First-principles data

According to r2SCAN on r2SCAN+rVV10 geometries, an O atom (bonded to H and O) of intact adsorbed H2O2 on fluorinated monoclinic HfO<sub>2</sub>(-111) surface (18.3 F/nm²) (coverage 0.76 per nm²) (remark: the surface is metastable, as it has a lower form; a bond of the surface opens) has a Bader charge on O in the ground state of -0.59 e.